When Sn2Si2Ge3C (space group Cmm2) is calculated with DFT (PBEsol) (remark: doubtful: two programs disagree under PBEsol), the energy of mixing from Sn2Si5C and Sn2Ge5C in the Cmm2 structure is -31.94 meV/atom.